DFT results

Compound	Symmetry	Functional	Result
tetragonal AuI₄K₂	P4/mmm	r2SCAN+rVV10	density 4.55 g/cm³; cohesive energy 2.59 eV/atom
triclinic Cs₂Se₃Tl₄	P1̄	r2SCAN+rVV10	volume 35.2 Å³/atom
CuMnS2	Pna21	DFT-PBE	net moment 1.00 μB/atom
Ti2MnSi6	C222	DFT-r2SCAN	density 4.43 g/cm³; energy above competing phases 67 meV/atom; cohesive energy 4.88 eV/atom; states at Fermi level 0.36 per eV per atom